{"compound": "Hf₂TiZn₆", "space_group": "P6/mmm, #191", "method": "r²SCAN", "log moment slope with log volume": 3.53, "hydrostatic bulk modulus [GPa]": 117}
{"compound": "ZrCo₂Cu", "space_group": "P4/mmm, #123", "method": "r²SCAN", "log moment slope with log volume": 2.71, "hydrostatic bulk modulus [GPa]": 169}